Calculated properties

formula & space group & case & theory & remark & result \\
\hline
orthorhombic Ba$_{2}$MnS$_{3}$ & Pnma, orthorhombic & Al$_\text{Mn}$, doped with 12.5% aluminum & DFT (PBEsol) & not the ground state & total magnetization of the cell 34 μB; max. atomic spin moment m$_{s}$ 3.980 μB \\
tetragonal MgGa$_{2}$Al$_{2}$ & I4/mmm, tetragonal & (100) surface, t$_{film}$ = 8.2 Å & PBEsol+D3(BJ) & - & computed band-gap energy 0.0 eV \\